DFT results

Calculations on scission of surface-bound SiFCH3 into surface-bound CH3 and SiF on the Co/Si termination of CoSi2(110) with r2SCAN+rVV10//rev-vdW-DF2 (remark: the same calculation in rev-vdW-DF2 missed its lab check) yield an activation energy (Ea) relative to the adsorbed reactant state of 0.94 eV.

With HSE06 on r2SCAN geometries, we obtain for a Ga atom (bonded to 5 O at 1.85 to 2.05 Å) in amorphous 2:3:1 indium-gallium-zinc oxide (quenched structure 3, no defects) (remark: such values missed their lab check; a learned potential made the glass) a ⁷¹Ga quadrupole coupling C_Q (eQV_zz/h) of 7.5 MHz.

Calculations on a C atom (bonded to 3 H and C) of intact adsorbed Si(nPr)(OMe)3 on Mo(110) (clean surface) (areal coverage of 0.65 per square nanometer) with r2SCAN ΔSCF on r2SCAN+rVV10 geometries (remark: not checked against measurements; at best metastable, as a reacted form is lower; a charge-transfer final state, so the main line may lie higher) yield a core-level C 1s binding-energy shift (relative to C bonded to 3 H and C in gaseous Si(nPr)(OMe)3, after adding the adsorbate-free surface's work function) of 0.82 eV and a final-state (screening) part of the C 1s shift (relative to C bonded to 3 H and C in gaseous Si(nPr)(OMe)3, after adding the adsorbate-free surface's work function) of -1.02 eV.

Calculations on N-site Se (Se(N)) in aluminum nitride (AlN) (charge 0, spin 1/2, about Cs symmetry, nucleus: Al with 4 N at 1.90 to 1.92 Å and 1 Al at 2.64 Å, 2.64 Å from the atom with the most spin, mean of 2 alike) with hybrid DFT (HSE06) (remark: the isotropic part lacks core polarization) yield a ²⁷Al Fermi contact coupling A_iso of 10.3 MHz and a ²⁷Al dipolar hyperfine coupling b (A∥ = a_iso + 2b) of 9.16 MHz.

With r2SCAN molecular dynamics, we obtain for the recoil ejection of GeO from the surface of initially bare Ge(100), with buckled dimers (p(2×2)), then modified (added O: 1.6 per nm²) (kick along the outward normal to the group GeO as a whole with ligands that it shared with its neighbours, which has 3 Ge-Ge, 1 Ge-O and 1 O-Ge bonds to the surface and whose Ge lies 0.82 Å below the highest atom, 1.28 nm² cell at 0 K, one trajectory after a recoil of 6.565 eV) a pull-back force on GeO at 180.13 fs of 0.23 eV/Å and a pull-back force on GeO at 237.76 fs of 0.14 eV/Å.

Calculations on a complex of Ga-site Fe and Ga-site Zn (Fe(Ga)–Zn(Ga)) in beta-gallium oxide (C2/m) (charge -1, spin 5/2, on the Ga site with 4 O at a mean 1.84 Å and the Ga site with 6 O at a mean 2.00 Å, about C1 symmetry, nucleus: O with 2 Ga at 1.84 to 1.94 Å and 1 Fe at 1.97 Å, 1.97 Å from the atom with the most spin) with hybrid DFT (HSE06) yield a smallest-magnitude principal value of the ¹⁷O hyperfine tensor of -9.14 MHz, a ¹⁷O HFC principal value Aii (second largest in magnitude) of -11.6 MHz, a largest-magnitude principal value of the ¹⁷O hyperfine tensor of -17.9 MHz and an A_iso^core(¹⁷O) of 3.35 MHz.

With HSE06 on r2SCAN+rVV10 geometries, we obtain for Mg/Ta co-substituted Pca2₁ HfO2 (Mg on 3.12% of cation sites, Ta on 6.25% of cation sites) (stress-free cell, one SQS of composition Hf29Ta2MgO64, uniform +P to -P reversal, polar ↔ spacer layers) a calculated bandgap (at the transition state) of 5.77 eV.

Calculations on the 8-formula-unit BaTiO3 perovskite supercell with 1 Si substituted for Ti (Cm phase, relaxed to zero stress) with r2SCAN+rVV10 (remark: not checked against measurements; functionals give different forms of the perovskite cell) yield a maximum displacement d_max of O from its ideal site of 0.39 Å.

Calculations on a Ga vacancy near the interface of Al2O3 on Ga-terminated GaAs(001) (3.2 Å into the GaAs from interface 1, the upper cation-terminated (001) face of GaAs against Al2O3, at a site bonded to 4 As) with hybrid DFT (HSE06) (remark: one site in one model; a metastable level; includes a wider rearrangement of the stack; the defect moves or rebonds away from this site; not converged with the cell's size; this method missed its lab check) yield a thermodynamic transition level ε(+2/+1) relative to the valence band maximum of amorphous Al2O3 of 2.88 eV, an Ec − E(+2/+1), amorphous Al2O3 of 2.55 eV, a trap energy ET − EV for the +1/0 transition, with respect to the GaAs valence band of 1.21 eV, a trap depth below the GaAs conduction band edge, +1/0 transition of 0.04 eV, a thermodynamic transition level ε(+1/0) relative to the valence band maximum of amorphous Al2O3 of 3.96 eV and an Ec − E(+1/0), amorphous Al2O3 of 1.48 eV.

Calculations on a complex of Zr-site Nb and Zr-site Sr (Nb(Zr)–Sr(Zr)) in monoclinic zirconia (P2_1/c) (charge -2, spin 1/2, about C1 symmetry, nucleus: Zr with 7 O at 1.99 to 2.31 Å, 3.92 Å from the atom with the most spin) with r2SCAN on HSE06 geometries yield a Voronoi atomic spin population ρ of 0.028 electrons.

With DFT (r2SCAN), we obtain for an O atom (bonded to 2 Ga and 1 Zn; 2.53 Å from the defect) at interstitial H (charge +1; as a hydroxyl; nearest metals Zn at 2.3 Å, Ga at 2.4 Å, Zn at 2.8 Å, Ga at 3.0 Å and Ga at 3.1 Å) in amorphous Ga-Zn-O with Ga:Zn = 2:1 (remark: such values missed their lab check; a learned potential made the glass) an electric quadrupole coupling constant C_Q of the O-17 nucleus of 6.27 MHz and an electric field gradient asymmetry parameter of 0.15.

With rev-vdW-DF2, we obtain for an ordered monolayer of the sulfonic acid C4H10O3S (R-SO3H → RSO3* + ½ H2, R = butyl) on bare Pt(111) (3.75 molecules per nm², 1 per cell) (remark: this kind of calculation missed its lab check; such tilts were far too large) a cant angle of the chains from the surface normal of 42 °.

With r2SCAN+rVV10 on r2SCAN geometries, we obtain for the recoil ejection of SiF2(OH) from the surface of a-SiO2 with OH (reconstructed) + 4.1 HF nm⁻² (COM kick to SiF2(OH) along the outward normal, 1 Si-O bond to slab, group's Si at depth 2.76 Å from topmost atom, A_cell = 1.45 nm², T = 0 K) (remark: not checked against measurements; a learned potential made the glass) a frozen-geometry removal energy E_rem of neutral SiF2(OH) of 7.50 eV.

Calculations on an In atom (bonded to 6 O at 2.04 to 2.31 Å) in amorphous 3:2:1 indium-gallium-zinc oxide (quenched structure 4, no defects) with DFT (r2SCAN) (remark: such values missed their lab check, which had only other elements; a learned potential made the glass) yield a nuclear quadrupole interaction constant C_Q(¹¹⁵In) of 106 MHz and an electric field gradient asymmetry parameter of 0.80.

Calculations on an O atom (neighbours Ga at 1.87 Å (which has 5 O), Zn at 1.90 Å (4 O), In at 2.05 Å (6 O)) in amorphous InGaZnO4 (cooled at 270 K/ps) (defect-free, quenched sample 5, rearranged to a lower form, 1 eV broadening, energy scale calibrated to ZnO's measured peak) with r2SCAN with half a core hole (remark: not checked against measurements; a learned potential made the glass) yield an absolute height of the 1st of 3 peaks in the oxygen K-edge absorption spectrum of 1.12 Mb, a maximum cross-section σ_max of O K-edge absorption peak 2 of 3 of 0.94 Mb and an oxygen K-edge X-ray absorption cross section at peak 3 of 3 of 0.87 Mb.

Calculations on a complex of Ga-site Cd and Ga-site Fe (Cd(Ga)–Fe(Ga)) in gallium nitride (GaN) (charge 0, spin 2, about C1 symmetry, nucleus: N with 3 Ga at 1.95 to 1.97 Å and 1 Fe at 1.96 Å, 1.96 Å from the atom with the most spin) with PBEsol on HSE06 geometries yield an isotropic ¹⁴N hfcc of 6.39 MHz, a nitrogen-14 anisotropic hyperfine parameter (A∥ − a)/2 of 1.34 MHz, a quadrupolar coupling constant CQ for nitrogen-14 of -0.73 MHz and a Voronoi atomic spin population ρ of 0.197 electrons.

With HSE06 on r2SCAN geometries, we obtain for an O atom (bonded to 2 In and 2 Zn at 2.11 to 2.21 Å) in amorphous 5:1:3 indium-gallium-zinc oxide (quenched structure 5, no defects) (remark: such values missed their lab check; a learned potential made the glass) an electric quadrupole coupling constant C_Q of the O-17 nucleus of 4.19 MHz.

With RPBE on r2SCAN geometries, we obtain for N-site Bi (Bi(N)) in Ta4N5 (I4/m) (energetically preferred site among the inequivalent ones) (remark: not checked against measurements) a solution energy of Bi relative to bulk Bi and N2 of 8.29 eV.

Calculations on Cd on Si's site in 4H-SiC (P63mc) (4H polytype, charge -1, spin 1/2, on the hexagonal site of Si, about C1 symmetry, nucleus: C with 4 Si at 1.87 to 1.89 Å, 6.41 Å from the atom with the most spin) with hybrid DFT (HSE06) yield a ¹³C isotropic hyperfine parameter a_iso of 6.64 MHz, a dipolar ¹³C hyperfine coupling constant T (A∥ = a_iso + 2T) of 5.63 MHz, a Voronoi atomic spin population ρ of 0.047 electrons, a net s-electron spin within the atom's projector augmented-wave sphere of 0.002 electrons and a Np↑ − Np↓ in the atom's PAW sphere of 0.030 electrons.

With ωB97M-V//ωB97X-D3(BJ), we obtain for anion fragmentation (Y(OAc)3⁻ → Y(OAc)2 + OAc⁻, gas phase) (remark: not checked against measurements; the ion is at best metastable) a 0 K dissociation energy of 2.69 eV.

With PW6B95-D3(BJ)//ωB97X-D3(BJ), we obtain for the gas-phase oxidative addition NbHCp2 + H2 → NbH3Cp2 (remark: the same calculation in ωB97M-V missed its lab check on transition metals' reaction enthalpies) a 298 K reaction enthalpy of -88.7 kJ mol⁻¹.

With r2SCAN on r2SCAN+rVV10 geometries, we obtain for a surface Ru atom (bonded to O and 9 Ru, and to Cl of the adsorbate; 1.1 Å below the adsorbate-free surface's top heavy atom; one of 4 alike) beside reacted SiMeCl3 (split into CH3ClSi (on O and Ru) and 2 × Cl (on Ru)) on Ru(0001), with a quarter layer of O in hcp hollows (2×2) (coverage 0.99 per nm²) (remark: other products may be lower) a Q_Bader of Ru (ground state) of 0.34 e, a final-state Bader charge of Ru, including the core-hole charge of 0.01 e and a range (max − min) of Ru 3d5/2 shifts over like atoms in the initial-state approximation of 0.11 eV.

Calculations on the homogeneous gas-phase protolytic reaction between Ti(OH)2I2 and H2O producing Ti(OH)3I and HI with ωB97M-V//ωB97X-D3(BJ) yield an Eckart tunnelling correction κ for the highest-energy TS at 100 °C of 1.5, an Eckart tunnelling correction κ for the highest-energy TS at 200 °C of 1.3, an Eckart tunnelling correction κ for the highest-energy TS at 300 °C of 1.2 and an Eckart tunnelling correction κ for the highest-energy TS at 400 °C of 1.1.

With RPBE, we obtain for a single tantalum atom on the (0001) face of rhenium (remark: the same calculation in r2SCAN+rVV10 missed its lab check on metal adatoms) an adatom adsorption energy, E_ads = E(slab+atom) − E(slab) − E(atom) of -6.493 eV.